ScTaFe₂ [P4/mmm, no. 123] | DFT-r2SCAN | formation enthalpy: 0.01 eV/atom
Ag4Sn2Se5 [R-3m] | r²SCAN+rVV10 | ħω_p (intraband, unscreened): 2.45 eV | lowest principal unscreened plasma frequency: 1.24 eV | lowest bulk plasmon energy: 14.46 eV | total solar absorptance of an opaque surface: 58 % | luminous transmittance of a 10 nm thick film: 31 % | spectral width of the indefinite-permittivity range: 0.00 eV
Ba₂CuO₃ [Immm, no. 71] | DFT-r2SCAN | mean Bader effective charge Q_B of Ba: 1.51 e | mean Bader effective charge Q_B of Cu: 0.92 e | mean Bader effective charge Q_B of O: -1.31 e
Na₃Y₂UTe₆ [C2/m, no. 12] | r²SCAN+rVV10 | valence-band separation E_v1 − E_v2 within the VBM spin channel: 0.00 eV
C₉H₁₆ClNO₅ [P1̄, no. 2] | r²SCAN+rVV10 | V_zz(N): 1.79 ×10²¹ V/m² | asymmetry parameter η of the N EFG tensor: 0.10 | absolute value of eQV_zz/h at the nitrogen nucleus: 0.886 MHz | highest-frequency N NQR line: 0.687 MHz | V_zz(Cl): -3.29 ×10²¹ V/m² | asymmetry parameter η of the Cl EFG tensor: 0.55
Na₂UTe₃ [C2/m, no. 12] | r²SCAN+rVV10 | net spin moment: 0.33 Bohr magnetons per atom
Ba₂(O₂)F₂ [C2/m, no. 12] | DFT-r2SCAN | average QTAIM atomic volume of Ba: 24.6 Å³ | average QTAIM atomic volume of O: 14.2 Å³ | average QTAIM atomic volume of F: 16.9 Å³
CrTaSe₅ [P2₁/m, no. 11] | r²SCAN+rVV10 | Cr-projected spin moment magnitude from a calculation with spin-orbit coupling: 2.82 μB | total m_s (with SOC): 2.84 μB per formula unit